First-principles data

When a surface Cu atom (bonded to O, and to O of the adsorbate; 0.6 Å below the adsorbate-free surface's top heavy atom; one of 2 alike) beside reacted hexafluoroacetylacetone (enol) (split into C5HF6O2 (on Cu) and H (on O)) on bare Cu2O(111) (coverage 0.81 per nm²) is calculated with r2SCAN ΔSCF on r2SCAN+rVV10 geometries (remark: its lab check passed, but had no case like this; another termination may be more stable; the surface is metastable, as it has a lower form; includes a rearrangement of the slab; other products may be lower; less sure for a transition metal in a compound), the copper 2p3/2 core-electron binding energy shift (ΔCEBE) from the same level in the substrate is 0.26 eV, the initial-state contribution to the Cu 2p3/2 core-level shift relative to the substrate peak is -0.23 eV and the final-state contribution to the Cu 2p3/2 core-level shift relative to the substrate peak is 0.49 eV.